Computed values

freestanding (110)-oriented film of SnO2 in the α-PbO2 structure (Pbcn, 2 cation layers thick), indexed on a 4.7 × 5.7 × 5.2 Å cell, bare / HSE06 on r2SCAN+rVV10 geometries (remark: this method missed its lab check; the k-mesh can miss a band edge) / ionisation potential from the bulk valence band maximum averaged over the two faces 8.90 eV
gaseous MoOCl4, name: tetrachlorooxomolybdenum / G0W0@ωB97X-D3(BJ)//ωB97X-D3(BJ) (remark: not checked against measurements) / electron binding energy of occupied level 7, numbered downward from the highest with degenerate levels taken together 14.5 eV / electron binding energy of occupied level 8, numbered downward from the highest with degenerate levels taken together 15.0 eV / electron binding energy of occupied level 9, numbered downward from the highest with degenerate levels taken together 15.9 eV / electron binding energy of occupied level 10, numbered downward from the highest with degenerate levels taken together 16.0 eV / electron binding energy of occupied level 11, numbered downward from the highest with degenerate levels taken together 25.2 eV / electron binding energy of occupied level 12, numbered downward from the highest with degenerate levels taken together 25.8 eV
bare NiSi(010), in the setting Pnma, whose b is the shortest axis, C atom (bonded to 3 H and C; one of 4 alike) of intact adsorbed Hf(NEtMe)4, coverage 0.44 per nm² / r2SCAN+rVV10 (remark: the thin slab distorts; the surface is metastable, as it has a lower form) / d_C-H 1.09 angstrom / carbon–carbon bond length 1.53 angstrom / perpendicular height above the outermost heavy atom of the adsorbate-free substrate 6.4 angstrom
adatom of phosphorus on the (100)-oriented rhodium surface, 1.7 P atoms/nm², most stable site / rev-vdW-DF2 / maximum relaxation distance of any host atom 0.09 angstrom / strain energy in the host matrix 0.14 eV
hydroxylated bixbyite In2O3(111) substrate with 3.4 × 10¹⁴ bridging OH groups/cm², Hf atom (in Cl3Hf; bonded to 3 Cl, and to 3 O of the surface) of reacted HfCl4 (split into Cl3Hf (on In and O) and Cl (on In)), coverage 0.56 per nm² / PBEsol ΔSCF on r2SCAN+rVV10 geometries (remark: not checked against measurements; other products may be lower; less sure for a transition metal in a compound) / Hf 4f7/2 core-level shift with respect to Hf bound to 4 Cl atoms in gaseous HfCl4 -3.17 eV
gas-phase reaction InF3 + CH3CH2OH → In(CH3CH2O)F2 + HF / ωB97X-D3(BJ) / ΔS_rxn at 298 K and 1 bar -10.9 J/(mol K) / reaction zero-point energy change ΔE_ZPE -6.2 kJ/mol
baddeleyite-type HfO2, H(i)-O(i) pair, net spin 1 μB at charge -2 and 0 μB at charge -3, in a metastable form at charge -2 / hybrid DFT (HSE06) (remark: one charge is never the lowest (negative U); the pair isn't bound at some charges; such values missed their lab check) / E(q = -2, Req of q = -3) − E(q = -2, Req of q = -2) 1.54 eV / S (q = -2, from the q = -3 geometry) 39 / effective vibrational energy ħΩ of the charge -2 state along the -2/-3 configuration coordinate 35 meV / E(q = -3, Req of q = -2) − E(q = -3, Req of q = -3) 2.06 eV / S (q = -3, from the q = -2 geometry) 48 / effective vibrational energy ħΩ of the charge -3 state along the -2/-3 configuration coordinate 40 meV
interstitial F in amorphous In-Ga-Zn-O with an In:Ga:Zn atomic ratio of 3:2:1, mean over sites / HISS + transition-state theory with r2SCAN prefactors (remark: a learned potential made the glass; not checked against measurements; a lower hop is often missed; one hop doesn't show how mobile it is) / log10 Γ for the lowest-barrier hop of F to another site, Γ in s⁻¹, q = -1, 100 °C -1.0 / log10 Γ for the lowest-barrier hop of F to another site, Γ in s⁻¹, q = -1, 250 °C 3.0 / log10 Γ for the lowest-barrier hop of F to another site, Γ in s⁻¹, q = -1, 400 °C 5.3